First-principles data

At the r²SCAN+rVV10 with dielectric-dependent hybrid r²SCAN band edges level, F-43m GaSb(110) on P-4m2 InGaSb2(100) [zincblende (110)], fit 3 (remark: this method missed its lab check) shows a VBO (GaSb relative to InGaSb2) of -0.09 eV and a CBO (GaSb relative to InGaSb2) of 0.43 eV.